Q: What does PBEsol on rescaled r2SCAN geometries give for an excess oxygen atom in a-Ta36Si14N50 (average over simulation cells, zero-point energy not included) (remark: not checked against measurements; one hop may have a higher saddle; the chain of hops may not join up in DFT; the glass itself settled at a site, which makes this unsure; a cell of the glass isn't fully settled; leaves out a cell with no converged saddle; for H in metallic glasses such barriers are mostly above the measured ones; a learned potential made the glass)?
A: The Ea,diff is 2.59 eV.